crystal	space group	system	functional	density of states within about 0.2 eV of the Fermi level [states/eV per atom]
TaW2MoP4(11-20)	P-6m2	8.1 Å thin film	GGA-PBEsol	0.797
Sr2InSn	P2_1/m	-	r2SCAN+SOC	0.526
MgYPt2	-	(110) film, about 7 Å thick, with indium in place of the outermost magnesium	BEEF-vdW	0.367
HfTa6Mo2	C2/m	(001) surface, 9.4 Å film	SCAN+rVV10	0.871
HfTe2	R-3m	sheet, N = 3 layers	r2SCAN+D3(BJ)	0.171
ZrCuSi2	P4/nmm	-	rev-vdW-DF2	0.429
In5Bi	R32	-	HSE12s	0.409
PdAu3In2(100)	C2/m	11.9 Å thin film	BEEF-vdW	0.317